Within HSE06, the (C_N–Be_B) defect complex in h-BN (at the measured lattice, charge +1, spin 1/2, about Cs symmetry, nucleus: B with 2 N at 1.43 to 1.44 Å and 1 C at 1.53 Å, 2.94 Å from the atom with the most spin, mean of 2 alike) (remark: in a test radical the isotropic part was over 25% off the all-electron value) is found to have a smallest-magnitude principal value of the ¹¹B hyperfine tensor of 7.18 MHz, an intermediate-magnitude principal value of the ¹¹B hyperfine tensor of 10.3 MHz, a largest-magnitude principal value of the ¹¹B hyperfine tensor of 12.9 MHz and a core-polarization contribution to the ¹¹B isotropic hyperfine coupling constant of -1.22 MHz.